Calculated properties

cubic PtP4F12 (I-43m, cubic) / G0W0 with spin-orbit coupling / calculated band gap 8.23 eV
LaHfAsS2 (Pnma) / r2SCAN+rVV10 / density 6.82 g/cm³ / energy above competing phases 85 meV/atom / cohesive energy 5.88 eV/atom / states at Fermi level 0.07 per eV per atom